HfO2 in Pca21, Mg on Hf's site next to interstitial H, in its lowest form at each charge
functional: hybrid DFT (HSE06)
remark: the pair may not be bound; not checked against measurements
charge-state -3 relaxation volume, Fermi level pinned to the valence band edge: 6.5 Å3
relaxation volume of the defect with charge -3, electron chemical potential at the CBM: 2.3 Å3
change in formation energy per unit tensile biaxial strain in the (001) plane for charge state -3 with the Fermi level at the valence band maximum: -59 meV/%
dE^f/dε under [100] uniaxial tension, charge state -3, E<sub>F</sub> = E<sub>V</sub>: 51 meV/%

titanium mononitride in Fm-3m, freestanding 2.99 nm thick membrane with (110) surface orientation, made, 20 atomic layers, 300 K, current along [1-10]
functional: DFT (r2SCAN)
remark: not checked against measurements
ballistic conductance per unit width: 31.2 G₀/nm
area-normalized ballistic conductance: 0.808 ×10¹⁵ S/m²
conductance per unit cross section relative to bulk in the ballistic limit: 0.643
fraction of bulk conductivity at the same constant scattering time: 0.458

cyclo[CH<sub>2</sub>CH<sub>2</sub>CH<sub>2</sub>CH<sub>2</sub>CH]* → cyclo[CH<sub>2</sub>CH<sub>2</sub>CH<sub>2</sub>CHCH]* + H* on Ru(0001)
functional: harmonic transition-state theory on r²SCAN+rVV10//rev-vdW-DF2
remark: the same calculation in rev-vdW-DF2 missed its lab check on barriers
log10(k<sub>f</sub>/s⁻¹) at 200 °C: 13.0
log10(k<sub>f</sub>/s⁻¹) at 300 °C: 13.1
log10(k<sub>f</sub>/s⁻¹) at 400 °C: 13.1
log10 of the reverse rate constant in s⁻¹ at 300 °C, per site at unit coverages: 6.8

reaction Ir(EtCp)(cod)* → Ir(EtCp)* + cod* on Ir(211), cod: 1,5-cyclooctadiene
functional: r²SCAN+rVV10//rev-vdW-DF2
remark: the same calculation in rev-vdW-DF2 missed its lab check; the barrier may be far too high, as the path may not begin at the reactant's lowest pose; the saddle is mainly another motion than the bond's breaking
intrinsic activation energy of the surface step, from the adsorbed reactant: 4.14 eV
saddle-point energy with respect to the gaseous reactant: -1.00 eV

In-Zn-O in the amorphous phase (In:Zn at. ratio 5:1), In atom (bonded to 6 O at 2.14 to 2.32 Å), defect-free, quenched sample 2
functional: r²SCAN with semicore states
remark: such values missed their lab check, which had only other elements; a learned potential made the glass
C_Q(¹¹⁵In): -139 MHz

α-quartz SiO2(0001) with 9.7 geminal silanols per nm², recoil ejection of Si(OH)2 from the surface, kick along the outward normal to the group Si(OH)2 as a whole, which has 2 Si-O bonds to the surface and whose Si lies 1.00 Å below the highest atom, 1.44 nm² cell at 0 K
functional: r²SCAN+rVV10 on r²SCAN geometries
remark: not checked against measurements
energy cost of removing a neutral Si(OH)<sub>2</sub> group with both fragment and surface held rigid: 12.28 eV

titanium disilicide in Fddd, C54 structure, axes b < a < c, in compression along [001], other stresses relaxed
functional: DFT (r2SCAN)
stored elastic energy at 0.8% strain in compression: 1.2 meV/atom
stored elastic energy at 2% strain in compression: 7.7 meV/atom
stored elastic energy at 4% strain in compression: 32.2 meV/atom
stored elastic energy at 6% strain in compression: 75.1 meV/atom
stored elastic energy at 8% strain in compression: 138.5 meV/atom
stored elastic energy at 10% strain in compression: 224.4 meV/atom

Cu (111), bare, (cyclopentadienyl)tris(dimethylamido)hafnium adsorbed on a full inhibitor layer of butyl(dimethylamino)dimethylsilane (bound by SiMe2(nBu)(NMe2) → SiC8H20N* + ½ H2; 1.3 per nm²), 1.48 nm² cell
functional: transition-state theory on rev-vdW-DF2//r²SCAN+rVV10
remark: not checked against measurements; with estimated vibrations
Arrhenius E<sub>a</sub> for molecular desorption at 250 °C: 0.68 eV
150 °C rate constant for desorption as the intact molecule, as log10(k/s⁻¹): 11.0
250 °C rate constant for desorption as the intact molecule, as log10(k/s⁻¹): 12.6

SiH<sub>2</sub>I<sub>2</sub>(ads) on bare β-phase Ga<sub>2</sub>O<sub>3</sub>(010), coverage 0.73 per nm², reacted: split into SiH2 (on O) and 2 × I (on Ga), 2 I-Si bonds opened
functional: HSE06-D3//r²SCAN+rVV10
remark: not checked against measurements; the surface is metastable, as it has a lower form; other products may be lower
reactive chemisorption energy, gas-phase reference (negative = exothermic): -5.38 eV

gaseous InCl2(StBu), name: (tert-butanethiolato)dichloroindium
functional: ωB97M-V//ωB97X-D3(BJ)
remark: not checked against measurements
VIE: 9.41 eV
adiabatic ionization energy: 8.93 eV
electron affinity at the fixed neutral geometry: 0.54 eV
EA_ad: 1.94 eV
vertical detachment energy of the anion: 3.07 eV

wurtzite Al<sub>0.67</sub>Sc<sub>0.33</sub>N with 8.33% Y on the cation sublattice, (0001) film at -1% biaxial strain, one quasi-random Al28Sc16Y4N48 cell, single domain
functional: DFT (PBEsol)
remark: not checked against measurements
second-order elastic constant C11: 269 GPa
second-order elastic constant C12: 150 GPa
second-order elastic constant C13: 131 GPa
second-order elastic constant C33: 193 GPa
second-order elastic constant C44: 84 GPa

molybdenum in Im-3m, vacancy-trapped carbon, vacancies in equilibrium, under 1 bar each of CH4 and H2, if no compound forms
functional: PBEsol on rescaled r²SCAN geometries
remark: not checked against measurements
base-10 logarithm of the solid solubility of carbon at 100 °C in atoms per matrix atom: -42.1
base-10 logarithm of the solid solubility of carbon at 400 °C in atoms per matrix atom: -20.7
base-10 logarithm of the solid solubility of carbon at 800 °C in atoms per matrix atom: -10.5